- monoclinic Zn4O(AsO4)2 (P21/c, #14), zinc monovacancy (V_Zn), crystallographic site 4e, x/a = 0.29, y/b = 0.74, z/c = 0.96: r²SCAN with HSE06 band edges zero-phonon line energy E_ZPL for capture of an electron by the defect with charge -1 2.15 eV, Franck–Condon relaxation energy on electron trapping by the -1 charge state 0.64 eV, mean energy of the phonons coupled to electron capture by a center of charge -1 60 meV, lower-bound Huang-Rhys factor for capture of an electron by the defect with charge -1 10.7, classical nonradiative multiphonon (NMP) barrier for electron capture in charge state -1 0.89 eV, vertical emission energy for radiative electron capture by the -1 state 1.51 eV